1. gallium antimonide, (100)-oriented film, about 14 Å thick, with As for the outermost Sb: HSE06 work function 4.31 eV
2. Ga2ZnMgSr (I-4m2): HSE12s density of states within about 0.2 eV of the Fermi level 0.355 states/eV per atom
3. SnAg6Sb (P-6m2): PBEsol+D3 (remark: doubtful: it includes the strain energy of another functional's geometry) energy of formation 0.02 eV/atom
4. Zn2OSe (I-42d): r2SCAN lattice constant a 5.097 Å, lattice constant c 10.15 Å
5. Pt2S2SeTe (P2/m): rVV10 density of states within about 0.4 eV of the Fermi level 0.297 states/eV per atom
6. Cd8S3Se5 (P3m1), Br(Se) defect (site 2 of 5), 1 in 15: PET-OMat-S (machine-learned potential) substitution energy 0.08 eV
7. Ti2Sr3O6 (101) (I4/mmm), 7.6 Å film: PBEsol work function 1.81 eV
8. Ag3BrI2 (Imm2): r2SCAN calculated smallest direct gap 1.687 eV